an O vacancy near the interface of SiO2 on 4H-SiC(11-20), 0.6 Å into the amorphous SiO2 from interface 1, at a site bonded to 2 Si / HISS (remark: one site in one model; the same calculation in HSE06 missed its lab check) / thermodynamic transition level ε(+2/+1) relative to the 4H-SiC valence band maximum: 0.33 eV / thermodynamic transition level ε(+1/0) relative to the 4H-SiC valence band maximum: 0.33 eV